We ran SevenNet-l3i5+D3(BJ) (machine-learned potential) on Sc substituting for Ba in Ba2InTaO6 (Fm-3m) (1 in 8) and found that its substitution energy E$_{sub}$ is 1.5 eV.

When a neutral Zr-on-Ti antisite in ZrTi3N (Pm-3m) (40-atom cell, from the pure elements) is calculated with SevenNet-l3i5 (machine-learned potential), the formation enthalpy is 0.4 eV.

We ran MACE-MPA-0 (machine-learned potential) on neutral $\mathrm{Ta_{W}}$ (14-fold site) in HfTa$_{5}$W$_{6}$ (C2/m, no. 12) (supercell size: 24 atoms, reference: pure elements) and found that its formation enthalpy is 0.2 eV.

When ordered Sn$_{0.5}$Ge$_{0.5}$O (Pc, no. 7) is calculated with r2SCANh (remark: doubtful: it includes the strain energy of another functional's geometry), the enthalpy of mixing ΔH$_{mix}$ from the Pca21 end members GeO and SnO is -12.21 meV per atom.

We ran DFT (LDA) on $\mathrm{Hg_{Al}}$ (6-fold site) in Al$_{4}$Bi$_{2}$O$_{9}$ (Pbam, no. 55) (substitution level 1/8) (remark: doubtful) and found that its net magnetic moment of the simulation cell (spin only) is 0.500 Bohr magnetons and its max. atomic spin moment m$_{s}$ is 0.123 Bohr magnetons.

When the (110) surface of BiGaSe3 (P21/m) (13.9 Å film) is calculated with DFT-HSE06, the calculated electronic band gap is 1.7 eV.

We ran SOGGA on $\mathrm{S_{As}}$ (site 4 of 6) in Al$_{4}$As$_{6}$BIn (P3m1, no. 156) (substitution level 1/24) (remark: doubtful: it includes the strain energy of another functional's geometry) and found that its substitution energy E$_{sub}$ is -0.1 eV.

When $\mathrm{Mn_{Na}}$ in juangodoyite C$_{2}$CuNa$_{2}$O$_{6}$ (substitution level 1/8) is calculated with DFT-HSE06 (remark: doubtful: it includes the strain energy of another functional's geometry), the substitution energy E$_{sub}$ is 1.5 eV.

When the (100) surface plane of P$_{2}$Ru$_{2}$Tb (I4/mmm, no. 139) (4.0 Å thick film) is calculated with HISS (remark: doubtful: it includes the strain energy of another functional's geometry), the surface energy per unit area is 2.2 J/m².

When Cu$_{2}$Mg$_{4}$Y (R-3m, no. 166) is calculated with DFT-PBEsol, the formation energy is -0.1 eV/atom.

When Cu$_{2}$Pd$_{5}$Sb (I4/mmm, no. 139) is calculated with SevenNet-0 (machine-learned potential) (remark: doubtful: it relaxed to a cell whose proportions differ from the given one's by over 8%), the V/N is 15 Å³/atom.

We ran DFT (LDA) on trigonal Cl$_{6}$InNa$_{3}$ (remark: doubtful: it includes the strain energy of another functional's geometry) and found that its formation energy is -1.7 eV/atom.